Simulation summary

Calculations on an isolated Co adatom on Ta(110) with 25% Ti in the top layer with transition-state theory on r2SCAN+rVV10 with PBEsol's prefactor (remark: not checked against measurements; functionals disagree on its spin; the slab's magnetism may be an artefact; the added element's arrangement is assumed) yield a hopping rate per path in the easiest direction at 25 °C of 13000 s⁻¹, a hopping rate per path in the easiest direction at 100 °C of 550000 s⁻¹, a hopping rate per path in the easiest direction at 250 °C of 4.1e+07 s⁻¹ and a hopping rate per path in the easiest direction at 400 °C of 4.5e+08 s⁻¹.